Simulation summary

formula & space group & case & theory & remark & result \\
\hline
Zr2CoAl3 & R-3m & - & r2SCAN & - & ΘCW -204 K \\
Mg2HfO4 & C2/m & Hf_Mg, defect formation energy minimized over growth conditions & r2SCAN with HSE06 band edges & further charges may be stable & formation energy at the VBM for charge state +2 -7.83 eV; formation energy at the VBM for charge state +1 -3.53 eV; formation energy at the VBM for charge state 0 1.75 eV \\
Ca5Si2Bi & I4/mcm & - & r2SCAN & - & distance between nearest silicon atoms 2.52 Å; nearest-neighbour Ca–Si distance 3.06 Å; nearest-neighbour Ca–Bi distance 3.35 Å \\
Mn2FeIrP2 & Pmc21 & - & r2SCAN & - & principal EFG component Vzz at the Ir site -4.87 ×10²¹ V/m²; η of the EFG at Ir 0.02; magnitude of CQ(Ir) 96.0 MHz; highest zero-field quadrupole resonance frequency of the Ir nuclei 48.0 MHz \\
Hf4AuAl3 & Pmm2 & - & r2SCAN & - & principal EFG component Vzz at the Au site 38.4 ×10²¹ V/m²; η of the EFG at Au 0.00; magnitude of CQ(Au) 507 MHz; highest zero-field quadrupole resonance frequency of the Au nuclei 254 MHz \\
a-Sb18Se51Te31 & - & - & r2SCAN & - & static dielectric constant 21.510 \\
Cu2MgSiTe4 & I-42m & neutral Si vacancy, Si-rich & r2SCAN+rVV10 & ends as Cu on Si's site, 4.2 Å from a vacancy of Cu & formation energy 1.38 eV \\
BaHg4 & I4/mmm & - & r2SCAN & - & magnitude of CQ(Hg) 128 MHz; highest zero-field quadrupole resonance frequency of the Hg nuclei 68.0 MHz \\
Ni2Mo3O8 & P63mc & - & r2SCAN & in its own antiferromagnetic order & magnetic moment 0.00 μB/atom \\
MgCdS2 & Cm & - & r2SCAN & - & r.m.s. amplitude of vibration of sulfur parallel to the a axis at 298 K 0.112 Å; rms displacement of S along the b axis at 298 K 0.113 Å; root-mean-square displacement of sulfur along the c axis at 298 K 0.114 Å \\
Fe3Ni2Rh & Cmmm & - & r2SCAN+SOC & - & magnetocrystalline anisotropy K 0.58 MJ/m³; magnetocrystalline energy 0.052 meV per magnetic atom; magnetic anisotropy field HK 0.82 T; magnetic hardness parameter √(K/(μ₀M_s²)) 0.48; theoretical (BH)_max 639 kJ/m³ \\
Ni4Pt5 & I4/mmm & - & r2SCAN & - & principal EFG component Vzz at the Ni site 0.68 ×10²¹ V/m²; magnitude of CQ(Ni) 2.66 MHz; highest zero-field quadrupole resonance frequency of the Ni nuclei 1.53 MHz \\
Ca4Al6O12Te & I-43m & - & r2SCAN & signs depend on the cell's orientation & electro-optic coefficient r41 0.18 pm/V \\
Ca7NiIr2O12 & R32 & - & r2SCAN+U & - & Ir spin moment magnitude (with SOC) 0.12 μ_B; total spin moment (SOC included) 1.59 μB per formula unit \\
MnTiVSe2S2 & Cm & - & r2SCAN & - & ΘCW -254 K \\
3R-MoS2 & R3m & Co on Mo's site, in the growth that favours it most & r2SCAN+rVV10 with HSE06 band edges & - & formation energy at the VBM for charge state -1 3.41 eV; formation energy at the VBM for charge state -2 4.37 eV; formation energy at the VBM for charge state -3 6.33 eV \\
YbIrSi & Pnma & - & r2SCAN & - & principal EFG component Vzz at the Ir site -8.75 ×10²¹ V/m²; η of the EFG at Ir 0.84; magnitude of CQ(Ir) 173 MHz; highest zero-field quadrupole resonance frequency of the Ir nuclei 95.9 MHz \\
Zn5Te4S & Imm2 & - & r2SCAN+rVV10 & - & one-dimensional rms displacement of Zn atoms at 298 K 0.120 Å; one-dimensional rms displacement of Te atoms at 298 K 0.103 Å; one-dimensional rms displacement of S atoms at 298 K 0.100 Å \\
Ca3Ce2NpN6 & C2/m & - & r2SCAN & - & average atomic basin volume of calcium from Bader analysis 12.6 Å3; average atomic basin volume of cerium from Bader analysis 16.7 Å3; average atomic basin volume of neptunium from Bader analysis 17.1 Å3; average atomic basin volume of nitrogen from Bader analysis 16.4 Å3 \\
CrNi12Ge3 & P4/mmm & - & r2SCAN+SOC & - & local orbital moment on Cr for spin quantisation along the c axis -0.005 μ_B; orbital magnetic moment of chromium with spins along the a axis 0.004 μ_B \\
CsAuTe3 & C2/c & - & r2SCAN+rVV10 & - & principal EFG component Vzz at the Au site -42.5 ×10²¹ V/m²; η of the EFG at Au 0.01 \\
YFe3Co2 & P6/mmm & - & r2SCAN+SOC & - & local orbital moment on Y for spin quantisation along the c axis -0.032 μ_B; local orbital moment on Fe for spin quantisation along the c axis 0.044 μ_B; orbital magnetic moment of yttrium with spins along the a axis -0.011 μ_B; orbital magnetic moment of iron with spins along the a axis 0.053 μ_B \\
delafossite YCuO2 & R-3m & Cu_Y & r2SCAN with HSE06 band edges & - & zero-phonon line for electron capture in charge state -1 2.04 eV \\
NiCo5S8 & F-43m & - & HSE06 & - & computed band gap 0.32 eV \\